Calculated properties

G0W0@ωB97X-D3(BJ)//ωB97X-D3(BJ) run on gaseous Al(OiPr), name: isopropoxoaluminium (remark: not checked against measurements) finished: binding energy of occupied level 2 counted down from the HOMO, degenerate levels counted once = 10.6 eV, binding energy of occupied level 3 counted down from the HOMO, degenerate levels counted once = 13.1 eV, binding energy of occupied level 4 counted down from the HOMO, degenerate levels counted once = 14.0 eV, binding energy of occupied level 5 counted down from the HOMO, degenerate levels counted once = 14.0 eV, binding energy of occupied level 6 counted down from the HOMO, degenerate levels counted once = 14.9 eV, binding energy of occupied level 7 counted down from the HOMO, degenerate levels counted once = 15.8 eV
G0W0@ωB97X-D3(BJ)//ωB97X-D3(BJ) run on gaseous InH3(SMe2), name: (dimethyl sulfide)trihydridoindium (remark: not checked against measurements) finished: binding energy of occupied level 2 counted down from the HOMO, degenerate levels counted once = 10.0 eV, binding energy of occupied level 3 counted down from the HOMO, degenerate levels counted once = 12.2 eV, binding energy of occupied level 4 counted down from the HOMO, degenerate levels counted once = 13.8 eV, binding energy of occupied level 5 counted down from the HOMO, degenerate levels counted once = 13.9 eV, binding energy of occupied level 6 counted down from the HOMO, degenerate levels counted once = 15.2 eV, binding energy of occupied level 7 counted down from the HOMO, degenerate levels counted once = 15.6 eV
G0W0@ωB97X-D3(BJ)//ωB97X-D3(BJ) run on gaseous AlMe(NMe3), name: methyl(trimethylamine)aluminium (remark: not checked against measurements) finished: binding energy of occupied level 2 counted down from the HOMO, degenerate levels counted once = 9.9 eV, binding energy of occupied level 3 counted down from the HOMO, degenerate levels counted once = 11.9 eV, binding energy of occupied level 4 counted down from the HOMO, degenerate levels counted once = 12.9 eV, binding energy of occupied level 5 counted down from the HOMO, degenerate levels counted once = 13.8 eV, binding energy of occupied level 6 counted down from the HOMO, degenerate levels counted once = 14.1 eV, binding energy of occupied level 7 counted down from the HOMO, degenerate levels counted once = 14.9 eV
G0W0@ωB97X-D3(BJ)//ωB97X-D3(BJ) run on gaseous Sr(C5Me5)2, name: bis(pentamethylcyclopentadienyl)strontium (remark: not checked against measurements) finished: binding energy of occupied level 2 counted down from the HOMO, degenerate levels counted once = 7.3 eV, binding energy of occupied level 3 counted down from the HOMO, degenerate levels counted once = 10.7 eV, binding energy of occupied level 4 counted down from the HOMO, degenerate levels counted once = 11.1 eV, binding energy of occupied level 5 counted down from the HOMO, degenerate levels counted once = 11.2 eV, binding energy of occupied level 6 counted down from the HOMO, degenerate levels counted once = 12.0 eV, binding energy of occupied level 7 counted down from the HOMO, degenerate levels counted once = 13.0 eV